Calculations on orthorhombic ordered Hf2.5Zr2.5Pt3 (Amm2, No. 38) (ε_biax = +1% in the (001) plane) with r²SCAN yield an a of 5.387 Å, a lattice parameter b of 14.39 Å, a lattice parameter c of 8.125 Å, a density of 13.28 g/cm^3, an average nearest-neighbor distance of 2.770 Å and a minimum distance from Zr to its nearest neighbors of 2.692 Å.
With GGA-PBEsol, we obtain for orthorhombic Mg2CdAsP (Pmm2, No. 25) (-3.6% uniaxial strain parallel to [010]) an a of 3.856 Å, a lattice parameter b of 3.717 Å, a lattice parameter c of 20.91 Å, a density of 4.436 g/cm^3, an average nearest-neighbor distance of 2.643 Å and a minimum distance from As to its nearest neighbors of 2.675 Å.
Calculations on trigonal MnGeN2 (P3m1, No. 156) (ε_biax = +2% in the (0001) plane) with GGA-PBE (remark: not the ground state) yield an a of 3.105 Å, a lattice parameter c of 5.595 Å, a density of 5.532 g/cm^3, an average nearest-neighbor distance of 1.924 Å, a minimum distance from N to its nearest neighbors of 1.896 Å and a largest N–ligand distance in the first coordination shell of 2.148 Å. Measurements on unstrained MnGeN2 (MgGeN2 type, orthorhombic, Pna21) find a density of 5.388 g/cm³ (calculated from unit cell).
With PBE+D3(BJ), we obtain for monoclinic BiSbTe3 (Cm, No. 8) (Cm atomic arrangement with 41% mixed pairs) an a of 20.20 Å, a lattice parameter b of 4.327 Å, a lattice parameter c of 14.17 Å, a density of 7.282 g/cm^3, an average nearest-neighbor distance of 3.050 Å and a β (conventional cell) of 128.0 °.
Calculations on TaNbN2 (P-6) (-2.4% biaxial strain in the (0001) plane) with GGA-PBE yield an a of 5.110 Å, a lattice parameter c of 5.911 Å, a density of 11.25 g/cm^3, an average nearest-neighbor distance of 2.068 Å, a minimum distance from Ta to its nearest neighbors of 2.148 Å and a largest Ta–ligand distance in the first coordination shell of 2.155 Å.
With PBE+D3(BJ), we obtain for monoclinic Hf3S4Se2 (Cm, No. 8) an a of 13.35 Å, a lattice parameter b of 3.639 Å, a lattice parameter c of 8.614 Å, a density of 6.749 g/cm^3, an average nearest-neighbor distance of 2.558 Å and a β (conventional cell) of 104.9 °.
Calculations on orthorhombic HfZr2TiO8 (Amm2, No. 38) with GGA-PBE yield an a of 3.569 Å, a lattice parameter b of 7.112 Å, a lattice parameter c of 10.55 Å, a density of 6.654 g/cm^3, an average nearest-neighbor distance of 2.008 Å and a minimum distance from Zr to its nearest neighbors of 2.015 Å.
Calculations on a sheet of WS2 with GGA-PBE yield an a of 3.186 Å, an average nearest-neighbor distance of 2.420 Å and an out-of-plane distance between the outermost atoms of 3.146 Å.
Calculations on orthorhombic Ag3Cu3Sn2 (Pmm2, No. 25) with GGA-PBE yield an a of 4.610 Å, a lattice parameter b of 5.885 Å, a lattice parameter c of 5.058 Å, a density of 9.095 g/cm^3, an average nearest-neighbor distance of 2.799 Å and a minimum distance from Sn to its nearest neighbors of 2.816 Å.
Calculations on Ag5CuSn2 (Pm) (-1% uniaxial strain along [100]) with GGA-PBEsol yield an a of 4.996 Å, a lattice parameter b of 4.716 Å, a lattice parameter c of 5.924 Å, a density of 9.997 g/cm^3, an average nearest-neighbor distance of 2.837 Å and a minimum distance from Sn to its nearest neighbors of 2.805 Å.
With GGA-PBEsol, we obtain for orthorhombic Nb2O5 (Pmmn, No. 59) an a of 3.817 Å, a lattice parameter b of 12.90 Å, a lattice parameter c of 3.943 Å, a density of 4.547 g/cm^3, an average nearest-neighbor distance of 1.862 Å and a smallest separation between any niobium atom and another atom of 1.791 Å. As measured, Nb2O5 (phase not stated) has a density of 4.47 g/cm³.
Calculations on hexagonal ordered W0.8Mo0.2N (P-6m2, No. 187) (ε_biax = +2% in the (0001) plane) with GGA-PBEsol yield an a of 2.902 Å, a lattice parameter c of 14.18 Å, a density of 14.47 g/cm^3, an average nearest-neighbor distance of 2.184 Å, a minimum distance from N to its nearest neighbors of 2.159 Å and a largest N–ligand distance in the first coordination shell of 2.223 Å.
With GGA-PBE, we obtain for alpha-Si3N4 (ε_biax = -1.2% in the (0001) plane) an a of 7.716 Å, a lattice parameter c of 5.699 Å, a density of 3.171 g/cm^3, an average nearest-neighbor distance of 1.731 Å, a minimum distance from Si to its nearest neighbors of 1.727 Å and a largest Si–ligand distance in the first coordination shell of 1.755 Å. As measured, unstrained Si3N4 (α, P31c) has a = 7.75, c = 5.618 Å and a density of 3.19 g/cm³ (powder, X-ray density, X-ray diffraction).
Calculations on trigonal ordered GaSe0.5S0.5 (P3m1, No. 156) (+2% uniaxial strain parallel to [1-100]) with PBE+D3(BJ) yield an a of 3.746 Å, a lattice parameter c of 15.54 Å, a density of 4.460 g/cm^3, an average nearest-neighbor distance of 2.421 Å, a minimum distance from S to its nearest neighbors of 2.385 Å and a largest S–ligand distance in the first coordination shell of 2.402 Å.
Calculations on tetragonal NaFeNb2O6 (P4/mmm, No. 123) (at 2.5 gigapascals) with GGA-PBE yield an a of 3.954 Å, a lattice parameter c of 7.905 Å, a density of 4.845 g/cm^3, an average nearest-neighbor distance of 2.136 Å, a minimum distance from Fe to its nearest neighbors of 2.758 Å and a largest Fe–ligand distance in the first coordination shell of 2.796 Å.
With LDA, we obtain for ZrTiSi4 (Amm2) (-2.4% biaxial strain in the (100) plane) an a of 3.641 Å, a lattice parameter b of 3.486 Å, a lattice parameter c of 13.62 Å, a density of 4.831 g/cm^3, an average nearest-neighbor distance of 2.504 Å and a minimum distance from Si to its nearest neighbors of 2.392 Å.